First-principles data

[r²SCAN] IrLuSr2O6 in P21/c: electrons per atom (filled shells, Lu 5d) = 1.4, band centre from the Fermi level (filled shells, Lu 5d) = -4.13 eV, electrons per atom (filled shells, Lu 4f) = 14, band centre from the Fermi level (filled shells, Lu 4f) = -3.01 eV, electrons per atom (filled shells, Ir 5d) = 6.3, band centre from the Fermi level (filled shells, Ir 5d) = -4.70 eV
[r2SCAN+rVV10] Bi2GaBa in P4/mmm: electrons per atom (filled shells, Ba 5p) = 5.9, band centre from the Fermi level (filled shells, Ba 5p) = -13.62 eV, electrons per atom (filled shells, Ga 4s) = 1.8, band centre from the Fermi level (filled shells, Ga 4s) = -5.42 eV, electrons per atom (filled shells, Ga 4p) = 1.7, electrons per atom (filled shells, Bi 6s) = 1.8
[r²SCAN] AlV3Ta2 in R-3m: electrons per atom (filled shells, Ta 5d) = 4.1, band centre from the Fermi level (filled shells, Ta 5d) = -1.60 eV, electrons per atom (filled shells, V 3d) = 4.0, band centre from the Fermi level (filled shells, V 3d) = -1.38 eV, electrons per atom (filled shells, Al 3p) = 2.5, band centre from the Fermi level (filled shells, Al 3p) = -2.84 eV
[r²SCAN] Zn2RhLa5 in Pbam: electrons per atom (filled shells, Zn 3d) = 9.9, band centre from the Fermi level (filled shells, Zn 3d) = -7.05 eV
[r2SCAN+rVV10] NH4PO2N2H4 in P21/c: electrons per atom (filled shells, H 1s) = 0.5, band centre from the valence band top (filled shells, H 1s) = -6.83 eV
[r2SCAN+rVV10] C3H2K2O5 in P21/c: electrons per atom (filled shells, K 3p) = 6.0, band centre from the valence band top (filled shells, K 3p) = -11.10 eV, electrons per atom (filled shells, H 1s) = 0.5, band centre from the valence band top (filled shells, H 1s) = -5.27 eV, electrons per atom (filled shells, C 2p) = 2.0, band centre from the valence band top (filled shells, C 2p) = -5.42 eV
[r²SCAN] PdVTa in P4/nmm: electrons per atom (filled shells, Ta 5d) = 3.9, band centre from the Fermi level (filled shells, Ta 5d) = -2.50 eV, electrons per atom (filled shells, V 3d) = 3.9, band centre from the Fermi level (filled shells, V 3d) = -1.36 eV, electrons per atom (filled shells, Pd 4d) = 9.2, band centre from the Fermi level (filled shells, Pd 4d) = -3.77 eV
[r2SCAN+U] Co5Ba6O15 in P1: electrons per atom (filled shells, Ba 5p) = 5.9, band centre from the valence band top (filled shells, Ba 5p) = -10.97 eV, electrons per atom (filled shells, Co 3d) = 7.0, band centre from the valence band top (filled shells, Co 3d) = -3.45 eV, electrons per atom (filled shells, O 2p) = 5.1, band centre from the valence band top (filled shells, O 2p) = -2.45 eV
[r²SCAN] Ta2Sr3O8 in C2/c: electrons per atom (filled shells, Ta 5d) = 2.4, band centre from the valence band top (filled shells, Ta 5d) = -3.34 eV, electrons per atom (filled shells, O 2p) = 5.1, band centre from the valence band top (filled shells, O 2p) = -1.95 eV
[r²SCAN] AuSr2Si in P21/m: electrons per atom (filled shells, Au 5d) = 9.7, band centre from the Fermi level (filled shells, Au 5d) = -4.97 eV, electrons per atom (filled shells, Si 3p) = 4.0, band centre from the Fermi level (filled shells, Si 3p) = -1.89 eV
[r2SCAN+rVV10] As2O2Cl6 in P21/c: electrons per atom (filled shells, As 4s) = 1.0, band centre from the valence band top (filled shells, As 4s) = -11.01 eV, electrons per atom (filled shells, As 4p) = 1.4, band centre from the valence band top (filled shells, As 4p) = -4.65 eV, electrons per atom (filled shells, O 2p) = 4.8, band centre from the valence band top (filled shells, O 2p) = -2.54 eV
[r²SCAN] AlZn4Rh5 in P4/mmm: electrons per atom (filled shells, Rh 4d) = 8.7, band centre from the Fermi level (filled shells, Rh 4d) = -2.13 eV, electrons per atom (filled shells, Zn 3d) = 10, band centre from the Fermi level (filled shells, Zn 3d) = -6.74 eV, electrons per atom (filled shells, Al 3p) = 2.1, band centre from the Fermi level (filled shells, Al 3p) = -3.98 eV
[r²SCAN] MoWNb in Fmm2: electrons per atom (filled shells, Nb 4d) = 4.2, band centre from the Fermi level (filled shells, Nb 4d) = -2.10 eV, electrons per atom (filled shells, W 5d) = 4.9, band centre from the Fermi level (filled shells, W 5d) = -2.62 eV, electrons per atom (filled shells, Mo 4d) = 5.2, band centre from the Fermi level (filled shells, Mo 4d) = -2.51 eV
[r²SCAN] Pd3Sc2Si in P63/mmc: electrons per atom (filled shells, Sc 3d) = 1.7, band centre from the Fermi level (filled shells, Sc 3d) = -2.34 eV, electrons per atom (filled shells, Pd 4d) = 9.2, band centre from the Fermi level (filled shells, Pd 4d) = -3.86 eV, electrons per atom (filled shells, Si 3p) = 3.1, band centre from the Fermi level (filled shells, Si 3p) = -3.68 eV
[r²SCAN] Ga3NiY3Ge2 in P-62m: electrons per atom (filled shells, Ga 4p) = 2.2, band centre from the Fermi level (filled shells, Ga 4p) = -3.61 eV, electrons per atom (filled shells, Ge 4s) = 1.3, band centre from the Fermi level (filled shells, Ge 4s) = -8.99 eV, electrons per atom (filled shells, Ge 4p) = 2.9, band centre from the Fermi level (filled shells, Ge 4p) = -2.98 eV
[r2SCAN+rVV10] C16H18FN in C2: electrons per atom (filled shells, F 2p) = 5.3, band centre from the valence band top (filled shells, F 2p) = -6.29 eV
[r2SCAN+rVV10] C13H12Cl2N4OPb in P-1: electrons per atom (filled shells, O 2p) = 4.6, band centre from the valence band top (filled shells, O 2p) = -3.61 eV, electrons per atom (filled shells, N 2p) = 3.4, band centre from the valence band top (filled shells, N 2p) = -4.76 eV, electrons per atom (filled shells, H 1s) = 0.7, band centre from the valence band top (filled shells, H 1s) = -6.10 eV
[r2SCAN+rVV10] Ba3Pd4Sb4 in Pmmm: electrons per atom (filled shells, Ba 5p) = 6.0, band centre from the Fermi level (filled shells, Ba 5p) = -13.42 eV, electrons per atom (filled shells, Pd 4d) = 9.5, band centre from the Fermi level (filled shells, Pd 4d) = -2.72 eV, electrons per atom (filled shells, Sb 5s) = 1.7, band centre from the Fermi level (filled shells, Sb 5s) = -9.44 eV
[r²SCAN] PtNi2La in R-3m: electrons per atom (filled shells, La 5d) = 2.2, band centre from the Fermi level (filled shells, La 5d) = -2.93 eV, electrons per atom (filled shells, La 4f) = 0.2, band centre from the Fermi level (filled shells, La 4f) = -2.06 eV, electrons per atom (filled shells, Ni 3d) = 8.8, band centre from the Fermi level (filled shells, Ni 3d) = -1.87 eV
[r2SCAN+rVV10] AuMgRbS2 in Cmme: electrons per atom (filled shells, Rb 4p) = 6.0, band centre from the valence band top (filled shells, Rb 4p) = -10.89 eV, electrons per atom (filled shells, Au 5d) = 9.6, band centre from the valence band top (filled shells, Au 5d) = -3.30 eV, electrons per atom (filled shells, S 3p) = 5.2, band centre from the valence band top (filled shells, S 3p) = -2.39 eV
[r²SCAN] Dy2OS2 in P21/c: electrons per atom (filled shells, Dy 5d) = 1.6, band centre from the valence band top (filled shells, Dy 5d) = -3.23 eV, electrons per atom (filled shells, O 2p) = 4.9, band centre from the valence band top (filled shells, O 2p) = -3.15 eV, electrons per atom (filled shells, S 3p) = 4.8, band centre from the valence band top (filled shells, S 3p) = -1.78 eV
[r2SCAN+U+rVV10] Al2CuBr8 in C2/m: electrons per atom (filled shells, Cu 3d) = 9.5, band centre from the valence band top (filled shells, Cu 3d) = -3.33 eV, electrons per atom (filled shells, Al 3p) = 1.6, electrons per atom (filled shells, Br 4p) = 5.4, band centre from the valence band top (filled shells, Br 4p) = -1.64 eV
[r2SCAN+rVV10] RbLiSr2I6 in R3: electrons per atom (filled shells, Rb 4p) = 6.0, band centre from the valence band top (filled shells, Rb 4p) = -9.51 eV, electrons per atom (filled shells, I 5p) = 5.7, band centre from the valence band top (filled shells, I 5p) = -0.89 eV
[r2SCAN+rVV10] C26H32Cl4N4O2Pt in P-1: electrons per atom (filled shells, C 2p) = 2.8, band centre from the valence band top (filled shells, C 2p) = -4.62 eV, electrons per atom (filled shells, O 2p) = 3.8, band centre from the valence band top (filled shells, O 2p) = -6.22 eV, electrons per atom (filled shells, Cl 3p) = 5.4, band centre from the valence band top (filled shells, Cl 3p) = -2.12 eV
[r2SCAN+rVV10] C12H12O3SeW in P-1: electrons per atom (filled shells, W 5d) = 4.7, band centre from the valence band top (filled shells, W 5d) = -3.15 eV, electrons per atom (filled shells, H 1s) = 0.7, band centre from the valence band top (filled shells, H 1s) = -6.29 eV, electrons per atom (filled shells, C 2p) = 2.7, band centre from the valence band top (filled shells, C 2p) = -5.54 eV
[r²SCAN] SnGaY2Ge in Pmmn: electrons per atom (filled shells, Y 4d) = 2.1, band centre from the Fermi level (filled shells, Y 4d) = -1.95 eV, electrons per atom (filled shells, Ga 4s) = 1.1, band centre from the Fermi level (filled shells, Ga 4s) = -6.52 eV, electrons per atom (filled shells, Ga 4p) = 2.4, band centre from the Fermi level (filled shells, Ga 4p) = -2.69 eV
[r2SCAN+rVV10] C7H16ClNO4 in P21: electrons per atom (filled shells, N 2p) = 3.6, band centre from the valence band top (filled shells, N 2p) = -7.12 eV, electrons per atom (filled shells, Cl 3p) = 5.7, band centre from the valence band top (filled shells, Cl 3p) = -0.68 eV
[r²SCAN] In3Pd12Ta in P4/mmm: electrons per atom (filled shells, In 5p) = 1.9, band centre from the Fermi level (filled shells, In 5p) = -3.63 eV
[r²SCAN] CuFeTa4 in P4/mcc: electrons per atom (filled shells, Ta 5d) = 4.1, band centre from the Fermi level (filled shells, Ta 5d) = -2.08 eV, electrons per atom (filled shells, Fe 3d) = 6.8, band centre from the Fermi level (filled shells, Fe 3d) = -2.45 eV, electrons per atom (filled shells, Cu 3d) = 9.6, band centre from the Fermi level (filled shells, Cu 3d) = -3.99 eV
[r²SCAN] LuLa2SbO7 in Imma: electrons per atom (filled shells, La 5d) = 1.1, band centre from the valence band top (filled shells, La 5d) = -2.75 eV, electrons per atom (filled shells, La 4f) = 0.2, band centre from the valence band top (filled shells, La 4f) = -1.80 eV, electrons per atom (filled shells, Lu 5d) = 1.2, band centre from the valence band top (filled shells, Lu 5d) = -2.62 eV
[r2SCAN+U] K4Fe4P5O20 in Cc: electrons per atom (filled shells, K 3p) = 6.0, band centre from the valence band top (filled shells, K 3p) = -13.26 eV, electrons per atom (filled shells, Fe 3d) = 5.8, band centre from the valence band top (filled shells, Fe 3d) = -6.61 eV, electrons per atom (filled shells, P 3p) = 1.0, band centre from the valence band top (filled shells, P 3p) = -6.94 eV
[r2SCAN+rVV10] C9H7NO4 in P21: electrons per atom (filled shells, N 2p) = 1.9, band centre from the valence band top (filled shells, N 2p) = -7.67 eV